DFT results

| Crystal | Symmetry | Case | Theory | Remark | Result |
|---|---|---|---|---|---|
| amorphous InGaZnO4 of low density (4.75 g/cm³) | - | O atom (neighbours Ga at 1.85 Å (which has 4 O), Ga at 1.86 Å (4 O), Zn at 1.90 Å (3 O); 2.54 Å from the defect) at interstitial H (charge 0; as H on metal; nearest metals Zn at 1.7 Å, In at 2.6 Å, In at 2.8 Å, In at 3.0 Å and Ga at 3.2 Å) | LAK on r2SCAN geometries | a learned potential made the glass; the structure isn't a minimum in HSE06; this form is never the stable one in HSE06 | net s spin on the atom (in its PAW sphere) 0.003 electrons; net p spin on the atom (in its PAW sphere) 0.091 electrons |
| the aqueous equilibrium C4H5NO2 ⇌ C4H4NO2⁻ + H⁺ | - | ligand, in any protonation state: succinimidate | r2SCAN-D4/SMD//B3LYP-D4 with 12 explicit outer waters | the method's mean absolute error on like measurements is 2.0 log units; a structure keeps a stray imaginary mode | pKa at 25 °C 7.6 |
| Ag_Sn in free-standing monolayer 1T-SnS2 | - | - | dielectric-dependent range-separated hybrid r2SCAN | the defect holds the carrier little better than the perfect sheet does; the same atoms are lower as another defect; such values missed their lab check | transition level above valence band (+2/+1) 0.27 eV; transition level below conduction band (+2/+1) 3.31 eV; transition level relative to the vacuum level (+2/+1) -7.76 eV |
| non-crystalline SiO2 with 4.1 surface OH groups per square nanometer | - | reaction [C4H7O2]* + MoCl5 → Cl* + [C4H7O2]MoCl4 at a full inhibitor layer of butanoic acid (bound by nPrCOOH + OH* → C4H7O2* + H2O; 3.4 per nm²), 1.45 nm² periodic slab model | optB88-vdW//r2SCAN+rVV10 | not checked against measurements; one patch of a glass that a learned potential made; the slab has a lower form | reaction energy (from the separated reactants to the adsorbed products) -1.19 eV |
| alpha-Al2O3 | R-3c | interstitial Ta | DD-RSH-CAM | the guest may have taken a host atom's site | distance from the Ta atom to its nearest neighbour, O (charge +5) 1.84 Å; distance from the Ta atom to its nearest neighbour, O (charge +4) 1.86 Å |
| h-BN-like GaN with 16.7% Sc substitution on the cation sublattice, layers constrained to be planar | - | pinned to the wurtzite polymorph's (0001) surface mesh, biaxial in-plane strain of -2%, cation disorder from a single Ga40Sc8N48 SQS | r2SCAN+rVV10 | - | mean Bader charge of Ga 1.67 e; mean Bader charge of Sc 1.89 e; mean Bader charge of N -1.71 e |
| h-BN-like Al0.67Sc0.33N with 4.17% Gd substitution on the cation sublattice, layers constrained to be planar | - | no applied stress, one SQS realization with cell contents Al30Sc16Gd2N48 | HSE06 on r2SCAN+rVV10 geometries | this method missed its lab check; 4f levels left out | calculated band gap (counting any defect levels) 2.45 eV |
| the reaction SiBrN(CH3)2* → N(CH3)2* + SiBr* on Si-terminated C54-TiSi2(111) | - | - | harmonic transition-state theory on RPBE//rev-vdW-DF2 | a lower minimum than the products' lies just after the saddle | log10 of the backward rate constant in s⁻¹ (300 °C, per site at unit coverages) 10.1 |
| clean Ru(0001) | - | reaction [C6H15O3Si]* + Ru(PhEt)(Et-chd) → [C6H15O3Si]Ru(PhEt)* + Et-chd (Ru(PhEt)(Et-chd) = (1-ethyl-1,4-cyclohexadiene)(ethylbenzene)ruthenium) at a full inhibitor layer of trimethoxy(propyl)silane (bound by Si(nPr)(OMe)3 → SiC6H15O3* + ½ H2; 1.9 per nm²), less one molecule per cell,, 1.57 nm² periodic slab model | r2SCAN+rVV10 | not checked against measurements | reaction energy (from the separated reactants to the separated products) 2.26 eV |
| hydroxylated monoclinic HfO2(-111) surface with terminal and bridging OH densities of 2.3 and 2.3 nm⁻², respectively | - | reaction O-H* + O-HfBr3* → (O)2HfBr2* + HBr (later ligand exchange; following O-H* + HfBr4 → O-HfBr3* + HBr; the grafted Hf is bonded to two O and one OH of the surface), 1.31 nm² simulation cell | transition-state theory on RPBE//r2SCAN+rVV10 | r2SCAN+rVV10 missed its lab check on barriers; a lower path may exist; other bonds change too; the products lie above the transition state; the saddle may be that of another motion | log10 of the rate constant of crossing the barrier in s⁻¹ (100 °C) -5.8; log10 of the rate constant of crossing the barrier in s⁻¹ (200 °C) -1.7; log10 of the rate constant of crossing the barrier in s⁻¹ (300 °C) 0.9; log10 of the rate constant of crossing the barrier in s⁻¹ (400 °C) 2.8 |
| gas-phase dissociative ionization e⁻ + InMe2(NHMe) → InMe(NHMe) + CH3⁺ + 2 e⁻ | - | - | ωB97M-V//ωB97X-D3(BJ) | not checked against measurements | thermochemical threshold energy at 0 K 12.50 eV |
| an isolated pair of neutral He and W atoms | - | lowest electronic state found, head-on collision, by centre-of-mass energy | scalar-relativistic r2SCAN | not checked against measurements; lacks spin-orbit coupling, which matters here | distance of closest approach (at 1 eV) 1.809 Å; distance of closest approach (at 3 eV) 1.476 Å; distance of closest approach (at 10 eV) 1.169 Å; distance of closest approach (at 30 eV) 0.924 Å; distance of closest approach (at 100 eV) 0.668 Å |
| surface-fluorinated β-Ga2O3(010), 11.6 F nm⁻² | - | reaction Ga(OCH3)3* → Ga vacancy + Ga(OCH3)3(g) at a top Ga atom (originally bonded to 3 F and 2 O), in-plane supercell area: 1.37 nm2 | r2SCAN+rVV10 | not checked against measurements; a state may be metastable; the surface is metastable, as it has a lower form | desorption energy of the etch product 5.91 eV |
| gaseous Hf(O)H | - | name: hydridooxohafnium | ωB97M-V without VV10//ωB97X-D3(BJ) | - | dipole moment 4.67 D |
| Al(N(CH3)2)I2* → Al(N(CH3)2)I* + I* on the Al-terminated γ-TiAl(110) surface | - | - | optB88-vdW//rev-vdW-DF2 | the same calculation in rev-vdW-DF2 missed its lab check | activation barrier from the adsorbed reactant 0.05 eV; energy of the transition state relative to the gas-phase reactant -2.57 eV |
| CuAu-I GaAlAs2 | - | Ru incorporated on the Al sublattice (Ru(Al)), ordered alloy | r2SCAN with HSE06 band edges | - | highest stable charge 1 e |
| SrCu4As2 | R-3m | relaxed using the r2SCAN functional | HSE06 + Boltzmann transport with a constant mean free path | the same calculation in r2SCAN missed its lab check | ordinary weak-field Hall coefficient at 295 K (negative if electron-like) (field along a) -25.4 ×10⁻¹⁰ m³/C; ordinary weak-field Hall coefficient at 295 K (negative if electron-like) (field along c) 17.9 ×10⁻¹⁰ m³/C; ordinary weak-field Hall coefficient at 295 K (negative if electron-like) (averaged over directions) -11.0 ×10⁻¹⁰ m³/C |
| AlF adsorbed on Al/Co-terminated CoAl(110) | - | - | optB88-vdW//rev-vdW-DF2 | the same calculation in rev-vdW-DF2 missed its lab check on binding energies | harmonic free energy of adsorption at 10 Pa (200 °C) -1.58 eV; harmonic free energy of adsorption at 10 Pa (300 °C) -1.35 eV; harmonic free energy of adsorption at 10 Pa (400 °C) -1.12 eV |
| a-In-Ga-Zn-O (In:Ga:Zn = 4:1:1) containing an H_i defect | - | - | r2SCAN | a learned potential made the glass; not checked against measurements; some of its traps are shallow in r2SCAN, and may ionise in a larger cell | standard deviation over sites of the energy as a hydroxyl beside two trapped electrons less that as a hydride (charge -1) 0.38 eV |
| amorphous 3:1:1 indium-gallium-zinc oxide | - | O atom (bonded to 3 In and 1 Ga; 2.77 Å from the defect) at an O vacancy holding one H (charge -1; as H on metal; the missing O was bonded to 2 In and 1 Zn; nearest metals In at 1.6 Å, In at 2.1 Å, In at 2.2 Å, Zn at 2.6 Å and Zn at 3.1 Å) | r2SCAN | not checked against measurements; a learned potential made the glass; it may ionize in a larger cell; metals trap two of the electrons, and in HSE06 such forms are almost never as stable as charge +1; without the cell's charged background, about 0.2 eV higher per unit of positive charge; with the core hole its sign may differ | initial-state O 1s binding-energy shift (relative to its element's mean in the defect-free film) -0.16 eV; initial-state O 1s binding-energy shift (relative to the same atom without the defect) -0.01 eV |
| isolated neutral Co–Ag diatomic system | - | lowest-lying state found, unrestricted orbitals | scalar-relativistic r2SCAN | - | expectation value of S² (0.7 Å apart) 0.00; expectation value of S² (0.8 Å apart) 0.00; expectation value of S² (0.9 Å apart) 0.00; expectation value of S² (1 Å apart) 0.83; expectation value of S² (1.1 Å apart) 1.41; expectation value of S² (1.2 Å apart) 2.01 |
| LiIrGa2 | Fm-3m | J ∥ [110] on (001), single crystal, Fuchs-Sondheimer-type diffuse surfaces with p = 0 | r2SCAN + a Boltzmann size-effect model | not checked against measurements; its bulk resistivity comes from a calculation that missed its lab check | square-wire resistivity at 295 K (5 nm wide) 33.7 μΩ cm; square-wire resistivity at 295 K (10 nm wide) 25.3 μΩ cm; square-wire resistivity at 295 K (20 nm wide) 21.2 μΩ cm |
| Ge(100) slab with H surface coverage of 4.7 atoms per square nanometre, built from the bare p(2×2) surface with buckled dimers | - | removal of one surface atom as GeH(g), in-plane supercell area: 1.28 nm2 | HSE06//r2SCAN+rVV10 | not checked against measurements; an upper bound | removal energy (at the easiest site found, with any ligands taken from the surface) 5.60 eV |
| 4H-SiC (P63mc) doped with 7.6×10²⁰ cm⁻³ P (1.56% of the Si sublattice) | - | ordered array of neutral impurities on quasi-cubic (k) sites, 4 nearest-neighbor C, pure host's r2SCAN lattice, local symmetry 3m, spin-orbit coupling neglected | LAK on r2SCAN geometries | not checked against measurements; another form is close in energy, and other methods may prefer it | number of free electrons per dopant 1 |